Simulation summary

crystal  space group  case  functional  remark  result
PtPdAgGa  P4mm  Al-for-Ga substitution (Al_Ga), substituted fraction x = 1/8  PET-OMat-S (machine-learned potential)  -  substitution energy E_sub -0.9 eV
Mg2Cd4Y3Ag3  Imm2  -  optB88-vdW  -  density of states within about 0.4 eV of the Fermi energy 0.462 states/eV per atom
Sr8Pd5Au  I-4  neutral Au self-interstitial (Au_i), relative to the pure elements, supercell of 28 atoms  HSE06  doubtful: it includes the strain energy of another functional's geometry  ΔE_f -0.3 eV
W2Al5  P4/mbm  (100) slab, film thickness 4.6 Å  WC  doubtful: it includes the strain energy of another functional's geometry  surface energy γ 2.1 J/m^2
Cd3HgS2Te2  P3m1  -  PET-MAD-S 1.6+D3(BJ) (machine-learned potential)  -  wavenumber of the lowest-lying optical phonon at the Brillouin zone centre (negative if imaginary) 20.14 cm^-1
V2NAs  P63/mmc  -  PET-OMat-S (machine-learned potential)  without LO-TO splitting  maximum zone-center phonon frequency (no LO-TO splitting) 565 cm^-1
SrPt2CuGa  I-4m2  (100) slab, film thickness 6.3 Å  PBEsol  -  work function φ 3.8 eV
K2H2AlOF5  Cmcm  Pb substituting for Al, 1 in 4  HLE17  -  total spin moment m_s of the cell 1.013 Bohr magnetons; maximum local spin moment 0.346 Bohr magnetons
In3AlN3P  P3m1  (11-20) slab, film thickness 7.1 Å  HSE12  -  calculated E_g 1.5 eV
Sc8P3S4O  R-3m  Te-for-S substitution (Te_S) (site 1 of 2), substituted fraction x = 1/8  r2SCAN  -  lattice parameter a 7.351 Å; lattice constant c 18.22 Å; average distance from the impurity site to the 6 nearest atoms 2.907 Å; atomic volume change ΔΩ/Ω_0 2.510 %
RhSbS3  -  Ir-for-Rh substitution (Ir_Rh) in a sheet, substituted fraction x = 1/8  r2SCAN  -  substitution energy E_sub 0.4 eV
ZrSn2S6  P-31m  2D slab, 3L  r²SCAN+D3(BJ)  -  CBM depth below vacuum 5.8 eV